First-principles data

the gas-phase ligand exchange CrO2Cl2 + AlI3 → CrO2ClI + AlClI2 | ωB97X-D3(BJ) | Cr–I internuclear separation for the new bond in the first-listed product: 2.45 angstrom | Mayer bond order (MBO) of the newly formed Cr–I bond in the first product: 1.16 | net atomic charge of Cr in the first product by Hirshfeld partitioning: 0.63 e